bare W(110) surface relative to amorphous SiO2 with 4.1 OH nm⁻², initial uptake of trimethylaluminium after the inhibitor aniline (100 Pa; a layer with a one-molecule gap in each cell wherever it stays), at 10 Pa precursor | transition-state theory on r2SCAN+rVV10 (no better than guessing on published processes) (remark: this method missed its lab check on sticking probabilities; first steps on ideal surfaces, not a film's selectivity; one patch of a glass that a learned potential made; the slab has a lower form; this approach missed its lab check on selectivity; uptake on W(110) may be too high) | orders of magnitude by which uptake on W(110) is faster than on SiO2 at 150 °C: 0.0 | orders of magnitude by which uptake on W(110) is faster than on SiO2 at 250 °C: 0.0 | orders of magnitude by which uptake on W(110) is faster than on SiO2 at 350 °C: 0.0
periclase (MgO), magnesium–oxygen divacancy (VMg–VO), charge 0, atom: O with 5 Mg at 1.98 to 2.04 Å, 2.2 Å from the defect | r2SCAN ΔSCF (remark: such values missed their lab check) | change in oxygen 1s binding energy from its perfect-crystal value: -0.87 eV | initial-state contribution to the O 1s core-level shift relative to the perfect crystal: -0.95 eV | screening contribution to the O 1s binding-energy shift with respect to the pristine crystal: 0.08 eV
substitutional Ru at a site 1.9 Å below the Pd(100) surface | BEEF-vdW on rescaled rev-vdW-DF2 geometries (remark: the same calculation in rev-vdW-DF2 missed its lab check on pure metals) | substitutional formation energy E_form (Ru supplied by solid ruthenium, Pd removed to solid palladium): 0.57 eV | segregation energy ΔE_seg referenced to a like site 3.9 Å beneath the surface (negative values favour this site): 0.03 eV
reaction Ti(CH3)Cl3(g) + 5/2 [AlI3]2(g) + 13/2 H2(g) → Al3Ti(s) + AlCl3(g) + Al(CH3)I2(g) + 13 HI(g) | ωB97M(2) with measured sublimation enthalpies and rev-vdW-DF2's formation energy of the solid (remark: the same calculation in ωB97M-V missed its lab check) | ΔHr at 298 K: 13.23 eV
α-quartz SiO2, C-Cu pair (C_O–Cu_i), charge -1, atom: Cu with 2 O at 1.79 to 1.87 Å, part of the defect | PBEsol ΔSCF on r2SCAN geometries (remark: such values missed their lab check, which had only other elements) | Cu 2p core-level binding energy shift relative to interstitial Cu in charge state +1: -2.32 eV
reaction H2* → 2 H* on Ir(111) precovered with 1.2 (MeCp) per nm², simulation cell of 1.61 nm² in the surface plane | harmonic transition-state theory on RPBE//rev-vdW-DF2 (remark: a stray imaginary mode, so a lower structure may lie near; the saddle is mainly another motion than the bond's breaking) | lg(k_fwd/s⁻¹) at 200 °C: 10.1 | lg(k_fwd/s⁻¹) at 300 °C: 10.5 | lg(k_fwd/s⁻¹) at 400 °C: 10.8 | log10 of the reverse reaction rate per site in s⁻¹ at unit coverages and 300 °C: 8.1 | base-10 logarithm of the reaction probability per incident gas molecule at 300 °C, if not blocked by the layer: -2.5
oxygen interstitial defect in a-In-Zn-O, In/Zn = 2/1, charge -2, as an oxide ion, with O bonded to Zn at 1.98 Å, Zn at 2.01 Å, In at 2.11 Å, In at 2.63 Å | r2SCAN (remark: a learned potential made the glass) | maximum harmonic wavenumber ν̃_max of the defect atoms, host held fixed: 511 cm^-1 | q_Bader of that O: -1.26 e
the reaction HI* + O* → OH* + I* on Al/Rh-terminated RhAl(110) | optB88-vdW//rev-vdW-DF2 (remark: not checked against measurements) | ΔE_rxn (species adsorbed separately): -1.38 eV
interstitial F in amorphous In-Ga-Zn oxide (In:Ga:Zn = 2:3:1), at a site where it rests at charge -1 as a fluoride ion, with F bonded to Ga at 1.91 Å, Zn at 2.02 Å, Zn at 2.05 Å, Fermi level at the conduction band minimum, against ½F2 | DD-PBE0 (remark: a learned potential made the glass; not checked against measurements; one site in one model) | ΔEf (charge -1): -3.82 eV
B-doped Si (Fd-3m, 3.9×10²⁰ cm⁻³, 0.781 at.% substitutional B), periodically repeated neutral dopants, lattice constants fixed at the undoped r2SCAN values, no SOC | r2SCAN (remark: the same calculation in HSE06 missed its lab check) | computed ΔEg on doping (host-like band edges): -0.010 eV
the gas-phase reaction GaMe2(iPr-amd) → GaMe2 + iPr-amd, iPr-amd: N,N'-diisopropylacetamidinato | a collision-limit estimate on ωB97M(2)//PBE0-D3(BJ) (remark: not checked against measurements) | log10 of an upper bound on the high-pressure rate constant in s⁻¹ at 200 °C: -26.7 | log10 of an upper bound on the high-pressure rate constant in s⁻¹ at 300 °C: -18.5 | log10 of an upper bound on the high-pressure rate constant in s⁻¹ at 400 °C: -12.7
vacuum-separated Hf0.5Zr0.5O2 (112) slab containing 8 cation planes and constructed from the tetragonal structure (space group P42/nmc), indices based on a 3.6 × 3.6 × 5.2 Å unit cell, alternating Hf/Zr layers, 3 substitution(s) of 2 F for one O per 37 Å² on each side | LDA on r2SCAN+rVV10 geometries (remark: not checked against measurements) | relative energy of the parent bulk polymorph, referenced to bulk monoclinic P21/c: 84.7 meV per cation
ionizing collision of an electron with a free AuCl(CO) molecule producing Au(CO) + Cl⁺ + 2e | PBE0-D3(BJ)//ωB97X-D3(BJ) (remark: not checked against measurements) | thermodynamic energy threshold E_thr at 0 K: 17.59 eV
gas-phase ion-pair formation e⁻ + La(iPr-fmd)2 → La(iPr-fmd)⁺ (rearranged) + iPr-fmd⁻ + e⁻, iPr-fmd: N,N'-diisopropylformamidinato | r2SCAN-D4//ωB97X-D3(BJ) (remark: not checked against measurements) | thermodynamic energy threshold E_thr at 0 K: 7.11 eV
wurtzite GaN in P63mc, Sb atom occupying a Ga lattice site (SbGa), charge 0, atom: Sb with 4 N at 2.09 to 2.67 Å, part of the defect | r2SCAN | net Bader charge on Sb in the ground state: 1.55 e
SiH4(ads) → SiH3(ads) + H(ads) on Rh(111) at a Cl precoverage of 4.0 nm⁻², simulation cell of 1.01 nm² in the surface plane | harmonic transition-state theory on RPBE//rev-vdW-DF2 (remark: an adsorbed state may be short-lived; no saddle was found on the path; further bonds break past the saddle) | log10 of the reverse reaction rate per site in s⁻¹ at unit coverages and 300 °C: 1.0
α-Al2O3 in R-3c, Ga on Al's site, neutral, 1e20 defects/cm³ | PBEsol (partly with r2SCAN force constants) + T-matrix and Boltzmann transport (remark: the same calculation in r2SCAN missed its lab check) | mean inverse phonon lifetime at 2 THz from the defect mass difference alone: 0.24 ns⁻¹ | mean inverse phonon lifetime at 3 THz from the defect mass difference alone: 1.6 ns⁻¹ | mean inverse phonon lifetime at 4 THz from the defect mass difference alone: 8.2 ns⁻¹ | mean inverse phonon lifetime at 6 THz from the defect mass difference alone: 130 ns⁻¹ | mean inverse phonon lifetime at 8 THz from the defect mass difference alone: 77 ns⁻¹ | mean inverse phonon lifetime at 12 THz from the defect mass difference alone: 35 ns⁻¹
GaAs in F-43m, Cu interstitial at the As-core 90° Shockley partial dislocation, Burgers vector 1/6⟨112⟩, line along ⟨110⟩, glide plane (111), core structure: glide set, with the double-period reconstruction, one defect per 16.0 Å of line | HSE06 on r2SCAN geometries (remark: the same calculation in r2SCAN missed its lab check in Si; includes the potential of a charged line, which depends on the cell) | defect–dislocation binding energy at EF = EV + 0.25 eV, positive for attraction: 0.08 eV | defect–dislocation binding energy at EF = EV + 1.11 eV, positive for attraction: 2.38 eV
amorphous ternary oxide containing indium and zinc in a mole ratio of 1 to 3, Zn atom (neighbours O at 1.93, 2.04, 2.12 and 2.15 Å; H at 1.77 Å; nearest metal Zn at 2.66 Å; 1.77 Å from the defect) at interstitial H (charge -1; as H on metal; nearest metals Zn at 1.8 Å, Zn at 1.9 Å, In at 2.1 Å, Zn at 2.9 Å and Zn at 3.0 Å) | HSE06 ΔSCF on r2SCAN geometries (remark: not checked against measurements; a learned potential made the glass; usually not the lowest form at this charge; without the cell's charged background, about 0.2 eV higher per unit of positive charge) | zinc 2p core-level binding energy minus its mean value in the film without defects: -0.14 eV
amorphous InGaZnO4, In atom (with a share of the trapped electrons; neighbours O at 2.14, 2.22, 2.24, 2.41 and 2.47 Å; nearest metal Zn at 2.61 Å; 2.01 Å from the defect) at an O vacancy holding one H (charge -1; as H on metal; the missing O was bonded to 3 In and 1 Zn; nearest metals Zn at 1.7 Å, In at 2.0 Å, In at 2.3 Å, In at 2.3 Å and Zn at 3.0 Å) | HSE06 ΔSCF on r2SCAN geometries (remark: not checked against measurements; a learned potential made the glass; it may ionize in a larger cell; metals trap two of the electrons, and in HSE06 such forms are almost never as stable as charge +1; without the cell's charged background, about 0.2 eV higher per unit of positive charge) | indium 3d core-level binding energy minus its mean value in the film without defects: -0.87 eV
O vacancy at the 180° domain wall on (100) in polar orthorhombic (Pca2₁) ZrO2, DW type: tetragonal pattern conserved with no polar-layer offset, charge: +2, defect position in nonpolar parent cell: (0.25, 0.75, 0.25), site: 3-fold O, DW area per defect: 51 Å² | LDA on r2SCAN+rVV10 geometries (remark: not checked against measurements; the defect changes its form as the wall passes; uncorrected for its images' field, which can attract the wall) | magnitude of the defect energy difference between the two domains: 0.005 eV
parallel bilayer of H-MoTe2 midway between AbA BcB and AbA CaC stacking, biaxial strain of +2%, stacking sequence read from the bottom up, capital letters denote anions | rev-vdW-DF2 (remark: not checked against measurements; sensitive to the choice of valence shells) | energy measured from that of the AbA BcB registry: 25.09 meV per unit cell | interlayer gap Δz between the interfacial atomic planes: 3.544 Å
the reaction cyclo[C(CH2CH3)(SiI2)CHCHCHCH]* → cyclo[C(CH2CH3)(SiI)CHCHCHCH]* + I* on Ni/Si-terminated NiSi(111) | RPBE//rev-vdW-DF2 (remark: the top lies below the separated reactants or products) | energy barrier for the surface reaction from the adsorbed initial state: -0.02 eV
anatase (TiO2), Mg-vacancy pair (MgTi–VO), charge-state-specific ground-state geometry | DD-r2SCAN (remark: not checked against measurements) | algebraically smallest eigenvalue of Pij, the elastic dipole tensor, in the 0 charge state (positive if the crystal expands): 3.0 eV | P2 (q = 0), elastic dipole tensor eigenvalue with P1 ≤ P2 ≤ P3 (positive for expansion): 5.5 eV | largest principal value of the elastic dipole tensor in charge state 0 (positive for lattice expansion): 9.5 eV